Simulation summary

Calculations on CaRu2S5O [Cm] with PBEsol+DMFT yield a highest long-lived on-site d-electron moment in the paramagnetic (PM) phase of 0.122 μB, a maximum short-time (τ = 0) d-shell moment of 1.425 μB and a quasiparticle mass enhancement factor m*/m_b of 1.156.
With DFT (PBEsol), we obtain for Au2HgSiSTe2Se [Cm] a V/N of 26.2 A^3/atom.
Calculations on InHf5N4 [C2/m] with BEEF-vdW yield a theoretical energy gap of 0.00 eV.
With MACE-MPA-0 (machine-learned potential), we obtain for Sr4Pb4S4Te3Se [R3m] a C44 of 28.12 GPa, a maximum phonon frequency at Γ (simulation cell) of 185.4 cm^-1, an energy of mixing ΔE_mix (reference states: SrPbSSe and SrPbSTe, both in space group R3m) of 8.877 meV per atom, a Poisson's ratio (Hill) of 0.254, a longitudinal sound speed in the polycrystalline material of 3.368 km/s and a polycrystalline transverse sound velocity of 1.933 km/s.
Calculations on a neutral Nb-on-Mo antisite in NbMo2Si6 [C222] (36-atom cell, from the pure elements) with MACE-MPA-0 (machine-learned potential) yield an energy of formation of -0.16 eV.
With HSE06+D3(BJ), we obtain for N-site C (site 1 of 3) in N5S5Cl [C2/c] (1 in 20) (remark: doubtful) a theoretical maximum gap around the Fermi energy of 0.994 eV.
Calculations on Na substituting for Li in LiSO3F [C2/m] (1 in 8) with HSE06 hybrid DFT yield a theoretical maximum gap around the Fermi energy of 8.056 eV and a theoretical HOMO-LUMO gap of 8.056 eV.
Calculations on Se-site Br (2-fold site) in a sheet of SbGaSe2Te (1 in 8) with HSE06 hybrid DFT (remark: doubtful: it includes the strain energy of another functional's geometry) yield a substitution energy E_sub of 0.50 eV.